monoclinic ordered Al0.75Ga0.25P [Cm, #8], (010) face, thickness t = 3.9 Å / PBE0@PBE / theoretical band-gap energy: 3.64 eV
In2BiTe3, (10-10) film, about 8 Å thick ({211} on the underlying cubic axes), with Y for the outermost In / DFT (PBEsol) / mean nearest-neighbour distance: 2.971 Å / vertical height h between the lowest and highest atoms: 6.266 Å / nearest-neighbour separation between a substitutional atom and the host film: 2.905 Å
BaPtAs [P213], (001) surface, 10.1 Å film / DFT (PBEsol) / density of states within about 0.2 eV of the Fermi energy: 0.432 states/eV per atom
Ta2NbTe6 [C2/m] / revPBE (remark: doubtful: it includes the strain energy of another functional's geometry) / formation energy: -0.37 eV/atom
hexagonal NTa [P-62m, #189], (10-10) face, thickness t = 15.1 Å / DFT (PBE) / surface formation energy: 3.27 J/m²
monoclinic GaPRu2 [P21, #4], (100) face, thickness t = 4.8 Å / DFT (PBE) / work function φ: 4.60 eV
BiSScSeTe, two-dimensional crystal / DFT (PBE) (remark: doubtful) / reciprocal of the direction-averaged inverse hole effective mass: 0.290 m_e
YSc2Al2N5 [C2/m], (100) surface, 13.8 Å film / DFT (PBE) / electron affinity χ: 4.72 eV